DFT results

Crystal, System, Method, Remark, Minimum Si–C bond length [Å], Largest bond length d(Si–C) [Å], r(Si-Cl) [Å], Vertical position with respect to the top non-H surface atom prior to adsorption [Å]
clean GaN(10-10), "Si atom (bonded to 3 C and Cl) of intact adsorbed SiMe3Cl, coverage = 1.01/nm2", r²SCAN+rVV10, "at best metastable, as a reacted form is lower", 1.85, 1.86, 2.16, 3.6